First-principles data

Compound  Symmetry  System  Method  Result
β-Ga2O3  C2/m  Li on Ga's site next to interstitial H, on the Ga site with 4 O neighbours at a mean 1.84 Å, net spin 2 μB at charge +1 and 1 μB at charge 0  DD-r2SCAN  (0/1+) defect level above the top of the valence band 1.84 eV; (0/1+) defect level below the bottom of the conduction band 3.71 eV
zinc-blende ZnSe  F-43m  vacancy of Zn, net spin 1 μB at charge -1 and 0 μB at charge -2  DD-r2SCAN  (2-/1-) defect level above the top of the valence band 0.81 eV; (2-/1-) defect level below the bottom of the conduction band 2.00 eV